Computed values

Task: estimate the r2SCAN+SOC result for W substituting for Pt (WPt) in NiAs-type PtSn in P63/mmc (1 out of 16).
Answer: DOS within ~0.4 eV of EF 0.399 states/eV per atom

Task: estimate the BEEF-vdW result for C substituting for P (CP) (site 1 of 2) in Y5P4Sb in R-3m (1 out of 12).
Answer: DOS within ~0.4 eV of EF 0.191 states/eV per atom